Calculated properties

Zr2Rh3Si (R-3m), Sn substituting for Si, 1 in 4; GGA-PBEsol; mean density of states in a window of roughly ±0.4 eV centred on E_F 0.697 states/eV per atom
MoAl5 (No. 167), As-on-Al substitution (next to 9 Al and 3 Mo), 1/40 substitution; HISS; mean density of states in a window of roughly ±0.4 eV centred on E_F 0.221 states/eV per atom
Ba2ZnReO6 (Fm-3m), neutral Ba vacancy, 40-atom cell, from the pure elements; MACE-MPA-0 (machine-learned potential); defect formation energy 3.81 eV
TiNbO4(1 0 0) surface (No. 51), t_film = 7.8 Å; DFT-LDA (remark: doubtful); workfunction 4.28 eV
Ca3NiAl3Si2 (P-62m), (10-10) surface, 5.9 Å film; HISS; workfunction 3.49 eV
NbSiSe (No. 129), neutral missing Se atom, relative to the pure elements, supercell of 48 atoms; r2SCAN+SOC (remark: doubtful: it includes the strain energy of another functional's geometry); defect formation energy 2.87 eV
CaSn2 (R-3m); PET-OMat-S (machine-learned potential); ΔE_f -0.45 eV per atom
LaNbPO(1 0 0) surface (No. 129), t_film = 12.0 Å; DFT-LDA (remark: doubtful: it includes the strain energy of another functional's geometry); specific surface energy 1.57 J m⁻²
Ru2Co2PtAl5 (No. 99), neutral missing Al atom (site 2 of 5), relative to the pure elements, supercell of 40 atoms; PET-OMat-S (machine-learned potential); defect formation energy 3.77 eV
MgHg3Zn2S6 (No. 8), As-on-S substitution (next to 2 Hg and 2 Zn), 1/18 substitution; r²SCAN; ΔE_sub 1.99 eV
corundum-type vanadium sesquioxide(11-20) surface, t_film = 9.5 Å; HSE; largest atomic spin magnetic moment 1.704 μB
ruthenium diboride (No. 59); vdW-DF; mean density of states in a window of roughly ±0.4 eV centred on E_F 0.252 states/eV per atom
Cs2MgI4(1 0 0) surface (No. 139), t_film = 8.7 Å; HSE; average nearest-neighbour interatomic distance 3.171 angstrom; slab thickness d between the centres of the outermost atoms 6.389 angstrom; minimum interatomic distance 2.826 angstrom
Sr2AgCuBiAs (No. 8); r²SCAN; mean density of states in a window of roughly ±0.4 eV centred on E_F 0.077 states/eV per atom; ΔH_mix relative to Sr2AgCuAs2 (P-6m2) and Sr2AgCuBi2 (P-6m2) 18.09 meV/atom
MgInAl (P4/nmm), (100) surface, 10.8 Å film; HSE (remark: doubtful: it includes the strain energy of another functional's geometry); specific surface energy 0.58 J m⁻²
CaMg6VO8 (No. 123), neutral missing Mg atom (site 3 of 3), 32 atoms/cell; HSE; calculated widest gap in the density of states around E_F 2.943 eV; calculated occupied-unoccupied gap 2.943 eV; net spin magnetization integrated over the cell 4 μB; largest atomic spin magnetic moment 1.623 μB
CoNiInSb (No. 4); r2SCAN+rVV10; mean atomic volume 15.5 Å^3/atom
GeC2Sn3Si2 (No. 1); GGA-PBEsol; ΔE_f 0.43 eV per atom
CeHg (No. 221); HSE; magnetic moment per atom 0.87 μ_B/atom
ZrTiPdIn (P4mm), (110) surface, 12.8 Å film; GGA-PBEsol; workfunction 4.09 eV
In2AlGa5P6Sb2 (No. 6); GGA-PBEsol; ΔH_mix relative to InAl3P3Sb (R3m) and InGa3P3Sb (R3m) 14.48 meV/atom
Hf2Nb2Ti3C7 (No. 166); HSE; mean density of states in a window of roughly ±0.4 eV centred on E_F 0.151 states/eV per atom
Ga2Al2BAs5 (R3m), (11-20) surface, 5.8 Å film; r2SCAN+rVV10; electron affinity χ 4.71 eV
Ti5WGe2Si2(0 1 0) surface (No. 65), t_film = 8.7 Å; r2SCAN+SOC (remark: doubtful: it includes the strain energy of another functional's geometry); specific surface energy 1.32 J m⁻²
Sc4RhInGa2(10-10) surface (No. 166), t_film = 4.1 Å; GGA-PBEsol; workfunction 3.52 eV
Ca5VO6 (No. 12), neutral missing O atom (site 2 of 2), 36 atoms/cell; r²SCAN (remark: not the ground state); average outward relaxation of the first-neighbor shell around the defect 0.034 angstrom; maximum displacement of a host atom from its unrelaxed position 0.080 angstrom
MnPdO4 (No. 12); r2SCAN+rVV10 (remark: not the ground state); magnetic moment per atom 0.50 μ_B/atom
Zr6IrSn2 (No. 189); r²SCAN; a-axis length 8.024 angstrom; c 3.553 angstrom
ScGeBiTe4 (No. 160), nanosheet, 1 monolayer; HSE (remark: doubtful); ionization potential (IP) 6.19 eV
Ru2IrCo4(11-20) surface (No. 160), t_film = 3.9 Å; r²SCAN; magnetic moment per atom 1.40 μ_B/atom
IrSbS(0 1 0) surface (No. 29), t_film = 6.0 Å; HSE; electron affinity χ 4.35 eV
CrPt9Cu2 (No. 123); r²SCAN; mean density of states in a window of roughly ±0.4 eV centred on E_F 0.927 states/eV per atom; electron spin polarization in an energy window around E_F 16.54 %; largest atomic spin magnetic moment 3.136 μB